Calculated properties

With GFN1-xTB (tight binding), we obtain for 3C-SiC (space group F$\bar{4}$3m) an energy relative to the C2 phase of -526.3 meV atom⁻¹.
Calculations on rhombohedral HfTi (space group R$\bar{3}$m) with revPBE (remark: doubtful: it includes the strain energy of another functional's geometry) yield an energy relative to the C2 phase of 91.92 meV atom⁻¹.
Calculations on SiO2 (space group P1) with DFT-r2SCAN yield an energy relative to the C2 phase of 0.00 meV atom⁻¹.
With DFT-PBEsol, we obtain for α-cristobalite-like CO$_{2}$ (space group P4$_{1}$2$_{1}$2) an energy relative to the C2 phase of 12.76 meV atom⁻¹.
Calculations on MgZnO2 (space group R-3m) with rigid-ion Morse (force field) yield an energy relative to the C2 phase of -116.9 meV atom⁻¹.
Calculations on trigonal BAlN$_{2}$ (space group P3m1) with SevenNet-0 (machine-learned potential) yield an energy relative to the C2 phase of 122.0 meV atom⁻¹.